Calculated properties

With r2SCAN+rVV10, we obtain for an isolated Mg adatom on Re(0001) an adatom–Re bond length (shortest) at the most stable site of 2.76 Å, a height above the topmost atom of the clean surface at the most stable adsorption site of 2.24 Å, a Bader charge q in the most favorable site of 1.18 e, a magnitude of the adatom's Hirshfeld magnetic moment (spin only) at the lowest-energy site of 0.00 Bohr magnetons and a ΔE_hcp-fcc of 0.095 eV.